## Y6PdSe3S2 (C2/m)
r²SCAN results
interband contribution to ε2 at 0.5 eV: 64
interband contribution to ε2 at 0.75 eV: 37
interband contribution to ε2 at 1 eV: 25
interband contribution to ε2 at 1.25 eV: 20
interband contribution to ε2 at 1.5 eV: 10
interband contribution to ε2 at 2 eV: 5.6

## Sr4Th3ZrN8 (R-3m)
r2SCAN shifted to the HSE06 gap results
computed excess of the optical onset over the energy gap: 0.06 eV
direct optical absorption onset E_onset at 10 μm⁻¹: 2.23 eV
589 nm absorption coefficient due to k-conserving transitions: 8.4 per μm
limiting efficiency of a 0.5-micrometre-thick solar cell based on the direct absorption spectrum: 30.6 %

## YFeSi2 (P2_1/m)
r²SCAN results
number of electrons in occupied 4d states per Y atom: 2.3
centroid of the occupied Y 4d PDOS (EF = 0): -2.83 eV
number of electrons in occupied 3d states per Fe atom: 7.1
centroid of the occupied Fe 3d PDOS (EF = 0): -1.79 eV
number of electrons in occupied 3p states per Si atom: 2.9
centroid of the occupied Si 3p PDOS (EF = 0): -3.68 eV

## Sn5O2(PO4)2 (P-1)
r²SCAN results
single-crystal elastic constant C44: 8.8 GPa
single-crystal elastic constant C55: 6.7 GPa
single-crystal elastic constant C66: 15.3 GPa
single-crystal elastic constant C14: 4.1 GPa
single-crystal elastic constant C15: 1.6 GPa
single-crystal elastic constant C16: 1.6 GPa

## BaAgTe2 (P4/nmm)
r2SCAN+rVV10 results
density of states at the Fermi level: 0.12 per eV per atom

## NdNi9Si2 (I41/amd)
r²SCAN results
worst-axis ρ0λ: 25.0 ×10⁻¹⁶ Ω m²

## Y3Ru2Ga (P4/mmm)
r²SCAN results
average Bader charge of Y: 1.52 e
average Bader charge of Ru: -1.67 e
average Bader charge of Ga: -1.20 e

## C12H26N2O10 (P-1)
r2SCAN+rVV10 results
average Bader charge of C: 0.70 e
average Bader charge of H: 0.25 e
average Bader charge of O: -1.26 e
average Bader charge of N: -1.15 e